Computed values

gaseous ZrCp(NMe2)2, name: (cyclopentadienyl)bis(dimethylamido)zirconium
functional: ωB97M-V without VV10//ωB97X-D3(BJ)
μ: 0.65 D

CH₃CH(O)CH₂NC_ad → CH₂CH(O)CH₂NC_ad + H_ad on δ-Ni₂Si (100) (Ni-terminated, axes b < a < c)
functional: optB88-vdW//rev-vdW-DF2
remark: not checked against measurements
reaction energy at infinite separation of the adsorbed species: 0.62 eV

MoP (No. 187)
functional: r2SCAN meta-GGA
remark: not checked against measurements
area-normalised bulk conductance in the ballistic limit ([12̄10] direction, 300 K): 0.600 ×10¹⁵ S/m²

the reaction CH4* → CH3* + H* on Al/Co-terminated CoAl(110)
functional: rev-vdW-DF2
remark: this method missed its lab check
activation energy (Ea) relative to the adsorbed reactant state: 0.59 eV
apparent activation barrier, referenced to the gas-phase reactant: 0.48 eV

CH₃CH₂CH₂ adsorbed on the silicon-terminated (021) face of the C49 polymorph of TiSi₂ (a axis shortest, b axis longest)
functional: rev-vdW-DF2
remark: this method missed its lab check
E_f (vs. CH₄(g), H₂(g)): 0.94 eV

polar o-phase (Pca21) Hf₀.₅Zr₀.₅O₂(001) capacitor with VO₂-terminated SrVO₃(001) top and bottom electrodes shorted together, 8 cation planes thick, ordered alloy, cubic perovskite SrVO3 strained to fit the film, abrupt single-domain model, polarization counted from cubic fluorite, at the interface that the polarization points away from
functional: r2SCAN+rVV10
remark: not checked against measurements; the electrode is strained by up to 6.8%; an electrode reconstructed
2D density of Hf(film)···V(electrode) close contacts: 11.4 per nm²
closest Hf(film)···V(electrode) contact: 3.26 angstrom
average length of interfacial contacts between Hf atoms of the film and V atoms of the electrode: 3.56 angstrom

amorphous HfO2 with 6.7 OH per nm², reaction O-[C3H9Si]* + MoO2Cl2 → O-MoOCl2(O[C3H9Si])* at a full inhibitor layer of (dimethylamino)trimethylsilane (bound by SiMe3(NMe2) + H* → SiC3H9* + C2H7N; 2.5 per nm²), less one molecule per cell,, 1.19 nm² cell
functional: r2SCAN+rVV10
remark: one patch of a glass that a learned potential made
shorter reacting Si-O distance at the transition state: 1.90 angstrom
reacting Si-O distance at the transition state (longer of two): 2.10 angstrom
reacting Mo-O distance at the transition state: 1.90 angstrom

aqueous-phase F⁻ attack that cleaves the Si–N bond of the SiN_x model cluster Si(NH₂)₂F-NHSiH₃, 4 extra explicit H2O, [etchant] = 1 M, associative pathway
functional: ωB97M-V/SMD//B3LYP-D4
remark: this method missed its lab check
free energy of the pre-reaction complex with respect to the isolated reactants at 25 °C: 21.6 kJ/mol
ΔG at 25 °C from the separated reactants to the first transition state (Si–O bond formation with hydrogen transfer): 63.9 kJ/mol
Gibbs free energy at 25 °C of adduct intermediate Int1 referenced to the infinitely separated reactants: 45.0 kJ/mol
G(TS2, 2 H transfers) − G(separated reactants) at 25 °C: 60.0 kJ/mol
Gibbs free energy change from the separated reactants to the second intermediate, an adduct, at 25 °C: -25.1 kJ/mol
Gibbs free energy of TS3 (Si-F bond formation) relative to the separated reactants at 25 °C: 42.4 kJ/mol

the aqueous oxidation of the Ge-Si bond of GeH(GeH3)2-SiH3 (a cluster model of SiGe) by HO2⁻, 3 further explicit waters, etchant at 1 mol/L, an alternative to the lowest path found, multistep oxidation
functional: ωB97M-V/C-PCM//B3LYP-D4
remark: this method missed its lab check; ωB97M-V's barriers for Ge and SiGe are far above those from measured etch rates
effective activation Gibbs energy at 25 °C (maximum rise above the lowest preceding minimum, reactants included): 38.5 kJ/mol

zinc-blende AlP (F-43m), Na on Al's site, charge -2, no free-carrier scattering, 1e20 defects/cm³
functional: PBEsol (partly with r2SCAN force constants) + T-matrix and Boltzmann transport
remark: the same calculation in r2SCAN missed its lab check on dopants that give free carriers; the defect's scattering is probably a little low
κph at 300 K for a 20 nm phonon-boundary scattering length: 8.73 W/m·K
κph at 300 K for a 100 nm phonon-boundary scattering length: 16.0 W/m·K
κph at 300 K for a 1000 nm phonon-boundary scattering length: 25.2 W/m·K

undoped tetragonal HfO₂ (P42/nmc) with charge-uncompensated vacancies on 1.56% of O sites, epitaxially constrained to the polar phase's -2% biaxially strained (001) plane, in its own most stable orientation, Hf₃₂O₆₃ cell
functional: DFT-LDA
remark: not checked against measurements
smallest of the three pseudocubic lattice parameters: 4.877 angstrom
second-longest pseudocubic lattice parameter: 5.078 angstrom
longest pseudocubic lattice parameter: 5.118 angstrom

Mo(NH)(OH)* → Mo(H₂O)N* on the Mo/N-terminated β-Mo₂N(001) surface
functional: rev-vdW-DF2
length of the breaking N-H bond in the transition state: 1.31 angstrom
H-O separation at the saddle point for the nascent bond: 1.25 angstrom
absolute value of the transition-state imaginary frequency, frozen slab: 1320 cm^-1
total net Bader charge of the adsorbed species in the TS geometry: -0.43 e
zero-point energy correction to the forward activation energy: -0.12 eV

reaction Cr(CO)₃(g) + e⁻ → Cr(CO)₂(g) + CO⁺(g) + 2e⁻
functional: PBE0-D3(BJ)//ωB97X-D3(BJ)
remark: not checked against measurements; a ground state's spin is unsure
thermochemical threshold Eth(0 K): 15.26 eV

bare α-quartz SiO2(0001), closed by siloxane bridges, band of the antisymmetric Si-O stretch of O bonded to Hf and two Si (the higher in wavenumber of 2 such; one mode per cell) at the reacting site after the step HfCl4 → HfCl3* + Cl*, 1.4 nm² cell
functional: r2SCAN+rVV10
remark: such values missed their lab check in r2SCAN+rVV10; the product may have lower forms
harmonic frequency: 1071 cm^-1

diffusion of the pair of substitutional S and a vacancy on Al sites in bulk L12 Al3Sc
functional: r2SCAN meta-GGA
remark: not checked against measurements
migration energy: 1.40 eV

the reaction (EtCp)* → cyclo[C(CHCH3)CHCHCHCH]* + H* on Ru(0001)
functional: rev-vdW-DF2
remark: this method missed its lab check
activation energy (Ea) relative to the adsorbed reactant state: 0.17 eV

AlCl₃ adsorbate on the aluminum-terminated (001) face of θ-CuAl₂
functional: detailed balance with unit sticking on RPBE//rev-vdW-DF2
remark: the same calculation in rev-vdW-DF2 missed its lab check on binding energies
desorption rate constant at 200 °C, log10(k/s⁻¹): 5.0
desorption rate constant at 300 °C, log10(k/s⁻¹): 6.9
desorption rate constant at 400 °C, log10(k/s⁻¹): 8.2

cubic diamond (C), substitutional arsenic dopant next to a vacancy, charge 0, spin 1/2, about C2h symmetry, nucleus: C with 3 C at 1.51 to 1.55 Å and 1 As at 1.99 Å, 2.74 Å from the atom with the most spin, mean of 2 alike
functional: r2SCAN on HSE06 geometries
remark: in a test radical the isotropic part was over 25% off the all-electron value
¹³C Fermi contact term a: -15.8 MHz
anisotropic ¹³C HFC A_aniso (A∥ = A_iso + 2A_aniso): -2.08 MHz

the reaction BH2I* → BH2* + I* on Mo(111)
functional: r2SCAN+rVV10//rev-vdW-DF2
remark: the same calculation in rev-vdW-DF2 missed its lab check; no saddle was found on the path; a reactant or product has no intact minimum
E_max of the proposed path vs. gas-phase reactant: -0.69 eV

isolated neutral As–Sn atom pair, lowest electronic state found, relative to the separated-atom limit
functional: scalar-relativistic r2SCAN
remark: not checked against measurements
two-body interaction energy at 0.7 Å separation: 799.9 eV
two-body interaction energy at 0.8 Å separation: 489.8 eV
two-body interaction energy at 0.9 Å separation: 298.5 eV
two-body interaction energy at 1 Å separation: 183.4 eV
two-body interaction energy at 1.1 Å separation: 114.9 eV
two-body interaction energy at 1.2 Å separation: 73.22 eV

amorphous Al2O3 with 7.2 OH per nm², Mo atom (in C8H25MoN4; bonded to 4 N, and to O of the surface) of reacted Mo(NMe2)4 (turned into C8H25MoN4 (with H from the slab, on O)), coverage 0.90 per nm²
functional: r2SCAN ΔSCF on r2SCAN+rVV10 geometries
remark: its lab check passed, but had no case like this; one small patch, and a learned potential made the glass; the surface is metastable, as it has a lower form; its calibration, in a metal, may not carry over; other products may be lower; less sure for a transition metal in a compound
Mo 3d5/2 core-electron binding energy (CEBE) from the adsorbate-free substrate's vacuum level on a scale anchored to one measured line: 234.59 eV

homogeneous gas reaction in which YCl₃ and BH₃ swap ligands to yield YHCl₂ and BH₂Cl
functional: PW6B95-D3(BJ)//ωB97X-D3(BJ)
remark: not checked against measurements
enthalpy change of the reaction at 298 K: 131.5 kJ/mol

ZrO₂ (No. 29), manganese interstitial defect
functional: G0W0@r2SCAN + r2SCAN relaxation energies
remark: a lower state may be missing; less sure for a partly filled d or f shell; the carriers may be the host's own; a charge may not be stable; the host's gap may be too narrow; not converged with the cell's size; not checked against measurements
triple acceptor level (2-/3-) above Ev: 5.14 eV

gas-phase reaction PH2(NMe2) → PH + HNMe2
functional: CCSD(T)//PBE0-D3(BJ)
remark: not checked against measurements
reaction enthalpy ΔHr at T = 298 K: 202.3 kJ/mol

gas-phase reaction Ru(cyclo[CHCHCHCHN])(EtCp) + SiH(NH2)3 → RuH(EtCp) + Si(NH2)3(cyclo[NCHCHCHCH]), second reactant: a molecular model of a hydride on nitride; surface modeled: silicon nitride
functional: ωB97X-D3(BJ)
ΔS_rxn at 298 K and 1 bar: 25.4 J/(mol K)
zero-point energy difference (products minus reactants): -5.5 kJ/mol

gaseous InMe3(NCMe), name: (acetonitrile)trimethylindium
functional: binary-encounter-Bethe (BEB) theory on Hartree-Fock orbitals with an ωB97M-V threshold
remark: not checked against measurements
total electron-impact ionization cross section at 70 eV: 20.1 Å²
total electron-impact ionization cross section at 100 eV: 19.6 Å²
total electron-impact ionization cross section at 200 eV: 15.6 Å²
total electron-impact ionization cross section at 500 eV: 9.29 Å²
total electron-impact ionization cross section at 1000 eV: 5.67 Å²

a-InGaZnO (In:Ga:Zn = 1:3:6) with one O atom replaced by Cl, 4-fold O site, pre-defect Zn–O distances 1.93/1.98/2.00/2.11 Å
functional: HSE06 hybrid DFT
remark: a learned potential made the glass; not checked against measurements; one site in one model
O-vacancy filling reaction energy vs. ½Cl₂ (q_empty = 0, q_filled = +1, EF at CBM, favorable below zero): -2.33 eV
O-vacancy filling reaction energy vs. ½Cl₂ (q_empty = +2, q_filled = +1, EF at CBM, favorable below zero): -3.48 eV

InGaZnO4 (R3m) with Sn on 11.1% of the In sites (1.4×10²¹ cm⁻³), crystal with Ga and Zn in separate layers, periodic array of neutral dopants, at the undoped r2SCAN lattice, no spin-orbit coupling
functional: HSE06 on r2SCAN geometries
remark: not checked against measurements
shift of the valence band maximum on doping, referenced to the host atomic cores: 0.007 eV
unfolded spectral weight of the valence band maximum: 100 %
percentage contribution of tin to the valence band maximum (VBM): 0.0 %
dopant-induced CB edge shift (host-core reference): -0.264 eV
unfolded spectral weight of the conduction band minimum: 98 %
projection of the CBM state onto Sn: 4.5 %

the product complex of the gas-phase reaction SiCl(CH3)3 + Si(O)(OSiH3)3 → SiCl(CH2)(CH3)2 + Si(OH)(OSiH3)3, doublet; second reactant: a molecular model of a non-bridging oxygen, which is an Si-O radical; surface modeled: silica
functional: r2SCAN-D4//ωB97X-D3(BJ)
remark: not checked against measurements
relative enthalpy at 298 K (vs. separated reactants): -109.4 kJ/mol

a-InZnO (In:Zn = 2:1), H atom (neighbours In at 1.88 Å (which has 4 O), In at 2.00 Å (5 O); nearest O at 2.78 and 2.88 Å) at an O vacancy holding one H (charge +1; as H on metal; the missing O was bonded to 3 In; nearest metals In at 2.0 Å, In at 2.1 Å, In at 2.8 Å, In at 3.3 Å and In at 3.7 Å)
functional: r2SCAN meta-GGA
remark: such values missed their lab check, which had only other elements; a learned potential made the glass
electric quadrupole coupling constant C_Q of the ²H nucleus: 0.066 MHz
asymmetry parameter of the nuclear quadrupole interaction: 0.03

CH₃CH₂CH₂CH₂(ads) → CH₃CH₂CH₂CH(ads) + H(ads) on the Ni(111) surface
functional: harmonic transition-state theory on optB88-vdW//rev-vdW-DF2
remark: the same calculation in rev-vdW-DF2 missed its lab check on barriers
base-10 logarithm of the forward reaction rate constant in s⁻¹ at 200 °C: 9.0
base-10 logarithm of the forward reaction rate constant in s⁻¹ at 300 °C: 9.8
base-10 logarithm of the forward reaction rate constant in s⁻¹ at 400 °C: 10.3
log₁₀(k_−1/s⁻¹), reverse step, per site with θ = 1 for each reacting adsorbate, T = 300 °C: 7.3

reaction Ti(CH3C(CH3)O)* → Ti* + CH3C(CH3)O* on Al-terminated γ-TiAl(110)
functional: r2SCAN+rVV10//rev-vdW-DF2
remark: this method puts whole depositions too far uphill; the energy of spin polarization is rev-vdW-DF2's; the slab's lower magnetic state isn't used
reaction energy at infinite separation of the adsorbed species: 0.94 eV